Calculated properties

At the PBE level, the SnGe2 (010) surface [No. 44] (6.4 Å film, hydrogen-capped) shows an E_surf with the bulk solid and H2 molecules as reference states of 0.427 J m-2. At the rSCAN level, the silicon-III (110) surface (9.3 Å film, hydrogen-capped) (remark: doubtful: it includes the strain energy of another functional's geometry) shows an E_surf with the bulk solid and H2 molecules as reference states of 0.000 J m-2.